With r²SCAN, we obtain for CoVO4 (space group Cmcm) a total magnetic moment per atom of 0.00 Bohr magnetons per atom. With r²SCANh, we obtain for monoclinic ZnWO4 a theoretical minimum direct band gap of 4.24 eV, a D_calc of 7.96 g/cc and an E_hull (compound itself excluded from the hull) of -56 meV atom⁻¹. Measurements on it find a density of 7.872 g/cm³ (wolframite, 298 K, X-ray diffraction).